Calculated properties

Task: estimate the r2SCAN+D3(BJ)-ATM result for the In_Si defect in Hf₂TiSiO₈ (I4̄m2, tetragonal) (1 in every 4 substituted).
Answer: calculated width of the largest electronic gap close to EF 4.235 eV and calculated ε(lowest unoccupied) − ε(highest occupied) 0.000 eV